DFT results

PBE0-D3(BJ)//ωB97X-D3(BJ) run on gas-phase DI channel e⁻ + LuF3 → 2e⁻ + LuF2⁺ + F (remark: not checked against measurements) finished: thermochemical threshold energy at 0 K = 13.30 eV
r2SCAN+rVV10 run on planar layered-hexagonal AlN, constrained flat, epitaxial constraint: wurtzite-phase (0001), biaxial strain +3% finished: mean Bader charge of Al = 2.53 e, mean Bader charge of N = -2.53 e
B2GP-PLYP-D3(BJ)//ωB97X-D3(BJ) run on dissociation of gaseous BF2(OH2) into BF2 and H2O (remark: not checked against measurements) finished: bond dissociation energy at 0 K = 0.18 eV
r2SCAN+rVV10 run on isolated slab with 6 metal-atom layers built from bulk P21/c HfO2 in the (001) orientation, 2×1 cell, bare, doped with 2 Gd for Hf and 1 O vacancy per 53 Å² cell, dopants in the second cation layer (remark: not checked against measurements; includes a move of the O vacancy to the surface; the k-mesh can miss a band edge; 4f levels left out) finished: ionisation energy (face near the dopants) = 6.30 eV, ionisation energy (far face) = 7.41 eV, electron affinity (face near the dopants) = 2.78 eV, electron affinity (far face) = 3.89 eV, calculated band gap (counting any surface states) = 3.52 eV
ωB97M-V//ωB97X-D3(BJ) run on ionizing collision of an electron with a free HfBr4 molecule producing HfBr3 + Br⁺ + 2e (remark: not checked against measurements) finished: thermochemical threshold energy at 0 K = 16.14 eV
rev-vdW-DF2 run on WOI4 adsorbed on Si-terminated tetragonal WSi2(112) (remark: this method missed its lab check; the surface itself rearranges; some starts fell apart, so it may be short-lived) finished: adsorption energy (negative if bound) = -3.67 eV, formation energy (against W(s), HI(g), H2O(g) and H2(g)) = -4.82 eV
transition-state theory on r2SCAN+rVV10 run on otherwise clean Si(001)-(2×1) surface, reaction GeH2* → Ge* + H2(g) (elimination from an adsorbed fragment; the group's H leaves with one of its own H atoms) bridging neighbouring atoms of two dimers in one row (Si and Si), 2.36 nm² slab cell (remark: not checked against measurements; a state with two lone dangling bonds may have a lower, spin-polarized form) finished: log10 of the rate constant of crossing the barrier in s⁻¹ (400 °C) = 1.1, log10 of the rate constant of crossing the barrier in s⁻¹ (600 °C) = 4.0, log10 of the rate constant of crossing the barrier in s⁻¹ (800 °C) = 5.8, log10 of the rate constant of crossing the barrier in s⁻¹ (1000 °C) = 7.0
LAK + Landauer transport run on Σ75 (7-51)[11-2] symmetric tilt grain boundary in fluorite CoSi2 (remark: the same calculation in r2SCAN missed its lab check on pure metals' clean boundaries; a lower structure may exist) finished: specific resistance = 1.71 fΩ m², mean electron reflection probability = 57.6 %, Landauer conductance per area = 0.3376 ×10¹⁵ S/m²